DFT results

Within r2SCAN, interstitial H in amorphous In-Ga-Mg-O with an In:Ga:Mg atomic ratio of 1:1:1 (charge +1 (hydroxyl), O–Mg bond length 2.03 Å, O–In 2.17 and 2.19 Å, H to next O 1.91 Å) (remark: a learned potential made the glass; this method's wavenumbers just missed their lab check) is found to have a calculated harmonic O-H stretch frequency of 3434 cm-1, a r(O–H) of 0.980 Å and a Bader net charge on hydrogen of 0.61 e.